vdW-DF-cx gives the (10-10) surface of Ru2Ir [P-3m1] (9.4 Å film) a near-Fermi-level density of states (DOS, window half-width ≈ 0.2 eV) of 1.378 states/eV per atom.
r²SCAN gives the (10-10) surface of Y3RhPd2Sn3 [P-62m] (13.0 Å film) a near-Fermi-level density of states (DOS, window half-width ≈ 0.2 eV) of 0.506 states/eV per atom.
optB88-vdW gives RuPt2 (001) [I4/mmm] (11.7 Å thick layer) a near-Fermi-level density of states (DOS, window half-width ≈ 0.2 eV) of 1.336 states/eV per atom.
HISS+SOC predicts that CaLa2Pt2 (100) [P4/mbm] (7.9 Å thick layer) has a near-Fermi-level density of states (DOS, window half-width ≈ 0.2 eV) of 0.621 states/eV per atom.
HISS gives BaPdIn (001) [C2/m] (17.1 Å thick layer) a near-Fermi-level density of states (DOS, window half-width ≈ 0.2 eV) of 0.529 states/eV per atom.
r²SCAN predicts that a (010) film of FePd5 (t ≈ 11 Å, outermost Pd atoms replaced with Cu) has a near-Fermi-level density of states (DOS, window half-width ≈ 0.2 eV) of 0.675 states/eV per atom, a spin polarization near the Fermi level of -50.98 % and a maximum local spin moment of 3.516 μB.
r²SCAN gives ReGa3 (100) [P42/mnm] (16.2 Å thick layer) a near-Fermi-level density of states (DOS, window half-width ≈ 0.2 eV) of 0.456 states/eV per atom.
r²SCAN gives YCuSi (11-20) [P-6m2] (12.2 Å thick layer) a near-Fermi-level density of states (DOS, window half-width ≈ 0.2 eV) of 0.534 states/eV per atom.
HSE06 predicts that the (001) surface of Co4Ni [Immm] (18.3 Å film) has a near-Fermi-level density of states (DOS, window half-width ≈ 0.2 eV) of 0.316 states/eV per atom, a spin polarization near the Fermi level of -33.04 % and a maximum local spin moment of 2.125 μB.
r²SCAN gives CaCuZnAl (11-20) [R3m] (4.2 Å thick layer) a near-Fermi-level density of states (DOS, window half-width ≈ 0.2 eV) of 0.657 states/eV per atom.
r²SCAN predicts that MgY3N (10-10) [R-3c] (7.9 Å thick layer) has a near-Fermi-level density of states (DOS, window half-width ≈ 0.2 eV) of 0.824 states/eV per atom.
HSE06 predicts that LaCu2GaSn (100) [P4/nmm] (10.9 Å thick layer) has a near-Fermi-level density of states (DOS, window half-width ≈ 0.2 eV) of 0.486 states/eV per atom.